Computed values

tetragonal Sn₃Te in P4/mmm, No. 123 by AM05 -> density of states within about 0.4 eV of the Fermi energy 0.455 states/eV per atom